According to B2GP-PLYP-D3(BJ)//ωB97X-D3(BJ), gaseous VCl3(NHMe) (name: trichloro(methylamido)vanadium) (remark: not checked against measurements; spin-contaminated) has a vertical electron affinity of 2.78 eV and an adiabatic electron affinity of 3.35 eV. According to B2GP-PLYP-D3(BJ)//ωB97X-D3(BJ), gaseous Ni(PH3) (name: (phosphine)nickel) (remark: not checked against measurements; the double hybrid and the other functionals disagree; an electronic state is unsure) has a vertical electron affinity of -1.35 eV. According to ωB97M-V//ωB97X-D3(BJ), gaseous SiHCl (name: chlorosilylene) (remark: not checked against measurements) has a vertical electron affinity of 0.86 eV and an anion vertical detachment energy of 1.18 eV. At the ωB97M-V//ωB97X-D3(BJ) level, gaseous SiO2 (name: silicon dioxide) (remark: not checked against measurements) shows a vertical electron affinity of 1.49 eV, an adiabatic electron affinity of 2.01 eV and an anion vertical detachment energy of 2.81 eV.